Calculated properties

formula & space group & system & functional & result & measured \\
\hline
VH & I$\bar{4}$m2 & ISPIN = 1 & r2SCAN & density 5.49 g/cm³; cohesive energy 3.74 eV/atom; states at Fermi level 0.278 per eV per atom & VH (phase not stated): density 5.4 g/cm³ \\
Be$_4$As$_2$S & P3m1 & (11$\bar{2}$0) face & r²SCAN+rVV10 & ionization potential 5.01 eV & - \\
Cu$_2$ZnMnIn$_2$O$_6$ & Pm & - & r²SCAN+U & density 6.29 g/cm³; energy above competing phases 80 meV/atom & - \\
TlBiSnO$_6$ & P312 & - & r2SCAN & density 8.59 g/cm³; energy above competing phases 95 meV/atom; cohesive energy 3.87 eV/atom & - \\
Ag$_2$RhSiSe$_5$ & P$\bar{1}$ & - & r²SCAN+rVV10 & formation energy -0.25 eV per atom & - \\
CoBe2H5 & I4 & - & r2SCAN & density 2.95 g/cm³; energy above competing phases 213 meV/atom; cohesive energy 2.87 eV/atom & - \\
MnSb$_2$Se$_5$ & Cc & - & r²SCAN+rVV10 & net magnetic moment 0.39 μB per atom & - \\
YRuSiO$_6$ & P$\bar{3}$1c & - & r2SCAN & volume 11.3 Å³ per atom & - \\
SrCdSb$_2$O$_7$ & Imma & - & HSE06 & computed least direct gap 3.44 eV; density 6.50 g/cm³; energy above competing phases -19 meV/atom & - \\
Ba$_6$Ni$_3$ScHfRuO$_{18}$ & R3m & - & r²SCAN+U & density 6.77 g/cm³ & - \\
Sr$_6$TiRu$_3$VO$_{18}$ & R3 & - & r2SCAN & density 5.65 g/cm³; cohesive energy 5.61 eV/atom & - \\
Fe$_2$Ru$_3$Si & P$\bar{3}$m1 & - & r2SCAN & net magnetic moment 0.00 μB per atom & - \\
Ta$_2$Se$_3$ & P2$_1$/m & - & r2SCAN & net magnetic moment 0.00 μB per atom & - \\
ZrTi$_3$Mn$_4$Fe$_4$ & P$\bar{4}$m2 & - & r2SCAN & largest atomic moment 2.39 μB; magnetisation 0.88 T; size of the spin polarisation at Fermi level 57 % & - \\
YAl$_4$N$_5$ & P2$_1$ & - & r2SCAN & density 3.87 g/cm³; energy above competing phases 55 meV/atom; cohesive energy 5.89 eV/atom & - \\
TiCoB4 & Pbam & - & r2SCAN & net magnetic moment 0.00 μB per atom & - \\